DFT results

compound & space group & case & method & remark & result \\
\hline
CaTiO3(01-12) surface & No. 148 & - & r2SCAN meta-GGA & - & surface energy σ 0.95 J/m2 \\
TiZnSb2(213) surface & No. 122 & - & r2SCAN meta-GGA & may be polar & surface energy σ 0.21 J/m2 \\
As2O2S & No. 1 & - & r2SCAN+rVV10 & - & modulus of rigidity 9 GPa; modulus of elasticity in tension 24 GPa \\
Tl2AgInSb2Te2Se4(0001) surface & No. 164 & - & r2SCAN meta-GGA & may be polar & surface energy σ 0.41 J/m2 \\
K2GeH2 & No. 2 & - & r2SCAN meta-GGA & - & polarization-dependent reflectance difference (555 nm) 10 points \\
Ti2TaRe3 & P4/mmm & - & r2SCAN meta-GGA & - & net magnetization 0.00 μ_B/atom \\
Mg5ZrTa2N8 & Cm & - & r2SCAN meta-GGA & - & net magnetization 0.00 μ_B/atom \\
Ca2Pb & No. 62 & temperature: 600, carriers: electrons, doping: 19 & AMSET, without screening, in r2SCAN with spin-orbit coupling & - & AMSET-calculated electron mobility μe at 600 K 45 cm²/Vs; S (AMSET, ne = 10¹⁹ cm⁻³, T = 600 K) -262 μV/K \\
Hf3TeSe5 & No. 157 & - & r2SCAN meta-GGA & - & high-frequency dielectric constant ε∞ 10.00 \\
Mg2NiGa & No. 216 & - & r2SCAN meta-GGA & - & polarization-dependent reflectance difference (633 nm) 0 points \\
Sr2GeI2 & No. 11 & - & r2SCAN+rVV10 & - & density 4.60 g/cm³; ΔE vs. competing phases 3 meV per atom; E_coh 3.63 eV/atom \\
Y4SbTe3 & P-3m1 & - & r2SCAN meta-GGA & - & modulus of rigidity 35 GPa; modulus of elasticity in tension 89 GPa \\
ZnBe4Se5 & No. 82 & - & DD-r2SCANH with spin-orbit coupling & - & theoretical electronic band gap 3.98 eV \\
BaZnSnBi & No. 139 & - & r2SCAN+rVV10 & - & density 7.07 g/cm³; ΔE vs. competing phases 125 meV per atom; E_coh 2.97 eV/atom; DOS(EF) 0.32 per eV per atom \\
Sr3SnS4 & No. 160 & - & HSE06 hybrid DFT & - & theoretical direct gap Eg^dir 1.59 eV \\
antiperovskite Sr3GeO & No. 62 & - & r2SCAN meta-GGA & - & theoretical electronic band gap 0.61 eV \\
KAcTe2 & No. 166 & start: r²SCAN & G0W0@r2SCAN & - & smallest direct quasiparticle gap from G0W0 on top of r2SCAN 3.70 eV; direct QP gap minus fundamental QP gap (G_0W_0 from r2SCAN) 0.48 eV \\
Co3Be3SiB2 & No. 189 & - & DFT (PBEsol) & - & modulus of rigidity 109 GPa; modulus of elasticity in tension 282 GPa \\
KZnN & No. 194 & - & HSE06 hybrid DFT & - & theoretical electronic band gap 0.78 eV \\
CuAl3Se & R-3m & - & DFT (PBEsol) & - & formation energy -0.28 eV/atom \\
ordered ZnTe0.5S0.5 & No. 8 & - & r2SCAN+rVV10 & - & modulus of rigidity 30 GPa; modulus of elasticity in tension 77 GPa \\
OsW2Te4 & No. 2 & temperature: 600, bands: hse06, carriers: holes, doping: 19 & perturbation theory (r2SCAN) & - & high-frequency dielectric constant used as input to AMSET 15.4 \\
Lu3BS6 & No. 36 & gap: HSE06 & MPB, on r2SCAN+D3 with the gap of HSE06 & - & short-wavelength limit of anomalous group-velocity dispersion in a waveguide 667 nm \\
Cd4BeSe5 & No. 82 & - & r2SCAN's bands fitted to HSE06's (with spin-orbit coupling) & - & input bandgap (HSE06+SOC) 1.84 eV \\